PBEsol gives the band of the Si-O stretch of OH bonded to Hf and Si (one mode per cell) at the reacting site before the step O-HfBr3* + NH3 → O-HfBr2(NH2)* + HBr (earlier: HfBr4 binds at O-H and loses Br as HBr) on α-cristobalite SiO2(101) surface with 4.9 single silanol groups per nm² (slab model with a cell area of 1.6 nm²) a mean length of the stretching bonds of 1.687 Å.